DFT (r2SCAN) run on S2ScTl (space group P63/mmc, hexagonal) finished: shear modulus G = 31 GPa, modulus of elasticity = 79 GPa
DFT (r2SCAN) run on BeNb2Si (space group P21/m, monoclinic) finished: shear modulus G = 128 GPa, modulus of elasticity = 313 GPa